With r2SCAN+rVV10, we obtain for the band of the bend of OH bonded to Si (3 modes per cell) at the reacting site before the step O-HfCl3* + N2H4 → O-HfCl2(NHNH2)* + HCl (earlier: HfCl4 binds at O-H and loses Cl as HCl) on α-cristobalite SiO2(101) slab bearing 4.9 single silanols (≡Si-OH) per square nanometer of surface (1.6 nm² surface cell) (remark: such values missed their lab check in r2SCAN+rVV10) an intensity-weighted average harmonic wavenumber of 884 cm-1 and a harmonic frequency ω of the deuterated analog (D for H) of 672 cm-1.
Calculations on the band of the rock of CH3 bonded to Si (the highest in wavenumber of 3 such; 3 modes per cell) at the reacting site after the step SiMe3(NMe2) → SiMe3* + NMe2* on clean (100) face of silicon with p(2×2)-ordered buckled dimers (1.2 nm² surface cell) with r2SCAN+rVV10 (remark: the product may have lower forms) yield an intensity-weighted average harmonic wavenumber of 843 cm-1 and a harmonic frequency ω of the deuterated analog (D for H) of 706 cm-1.
Calculations on the band of the symmetric N-H stretch of hydrogen-bonded NH2 bonded to Si (mixed with the antisymmetric N-H stretch of weakly hydrogen-bonded NH2 bonded to Si; one mode per cell) on Si3N4 (amorphous, surface NH2: 4.3 nm⁻², surface NH: 4.3 nm⁻²) (1.2 nm² surface cell) with GGA-PBEsol (remark: such values missed their lab check in r2SCAN+rVV10; one small patch, and a learned potential made the glass) yield a harmonic wavenumber of 3378 cm-1.
Calculations on Ca on Al's site next to interstitial H in alpha-Al2O3 (R-3c) (charge +1, C1 symmetry, local vibrational mode: the highest of 3, mainly a stretch of O-H) with PBEsol at r2SCAN's lattice (remark: rough, as the stretch pulls hard on its neighbours) yield a harmonic wavenumber of 2823 cm-1.
Calculations on the band of the bend of OH bonded to Hf (mixed with the bend of OH bonded to two Hf; the higher in wavenumber of 2 such; one mode per cell) on a-HfO2 with 6.7 surface OH sites per nm² (1.2 nm² surface cell) with r2SCAN+rVV10 (remark: such values missed their lab check in r2SCAN+rVV10; one small patch, and a learned potential made the glass) yield a harmonic wavenumber of 821 cm-1.
Calculations on a gain peak (mostly the symmetric Ge-H stretch of GeH3 bonded to Ge) in the infrared difference spectrum (after less before, reacting groups only, field normal to the surface, 20 cm-1 line width) of the step GeH4(g) → GeH3* + H* (at two bonded surface atoms (bare Ge and bare Ge)) on otherwise H-passivated (110) surface of Ge (1.4 nm² surface cell) with r2SCAN+rVV10 (remark: the product may have lower forms) yield a harmonic wavenumber of 2112 cm-1.
Calculations on the band of the wag of OH2 bonded to Zr (mixed with the rock of OH2 bonded to Zr; 3 modes per cell) on hydroxylated (-111) surface of monoclinic ZrO2 with 2.3 terminal OH/nm², 2.3 bridging OH/nm² and 2.3 H2O/nm² (1.3 nm² surface cell) with r2SCAN+rVV10 (remark: such values missed their lab check in r2SCAN+rVV10) yield an intensity-weighted average harmonic wavenumber of 1053 cm-1 and a harmonic frequency ω of the deuterated analog (D for H) of 766 cm-1.
With r²SCAN, we obtain for H in an interstitial position neighboring a Si vacancy in 4H-SiC (P63mc) (4H polytype, charge -2, C1 but nearly Cs symmetry, local vibrational mode: the 3rd highest of 3, a bend or wag of H across its bond to C) (remark: may lie within the host's longitudinal optical band) a harmonic wavenumber of 1001 cm-1 and a harmonic frequency with ¹³C replacing one ¹²C atom 1.10 Å from the defect's H of 991 cm-1.